DFT results

We ran r²SCAN on the neutral point defect V_As in Sc3AsTe3 (#11) (28-atom cell) and found that its mean outward shift of the defect site's first shell of neighbours is 0.092 Å and its largest shift of a host atom is 0.163 Å.
We ran r²SCAN on the neutral point defect Cu_Sc in ScCu4P2 (#136) (28-atom cell) and found that its mean outward shift of the defect site's first shell of neighbours is 0.017 Å and its largest shift of a host atom is 0.129 Å.
We ran r2SCAN+D3(BJ) on the neutral point defect W_Nb (site 2 of 2) in NbWS4 (#160) (36-atom cell) and found that its mean outward shift of the defect site's first shell of neighbours is -0.046 Å and its largest shift of a host atom is 0.049 Å.
When the neutral point defect V_Al (site 4 of 4) in ScGaAl4N6 (#156) (36-atom cell) is calculated with r²SCAN, the mean outward shift of the defect site's first shell of neighbours is 0.309 Å and the largest shift of a host atom is 0.343 Å.
We ran GGA-PBEsol on a neutral Ta vacancy in SrTaNO2 (P4mm) (30-atom cell) and found that its mean outward shift of the defect site's first shell of neighbours is 0.028 Å and its largest shift of a host atom is 0.405 Å.
When the neutral point defect V_O in CeCuOS (#129) (32-atom cell) is calculated with GGA-PBEsol, the mean outward shift of the defect site's first shell of neighbours is 0.074 Å and the largest shift of a host atom is 0.081 Å.
We ran r²SCAN on the neutral point defect V_Ni (site 1 of 2) in CoPdNi2 (#119) (32-atom cell) and found that its mean outward shift of the defect site's first shell of neighbours is -0.019 Å and its largest shift of a host atom is 0.063 Å.
When the neutral point defect V_S (site 2 of 2) in HgGa2S2Se2 (#1) (35-atom cell) is calculated with HSE, the mean outward shift of the defect site's first shell of neighbours is -0.292 Å and the largest shift of a host atom is 1.322 Å.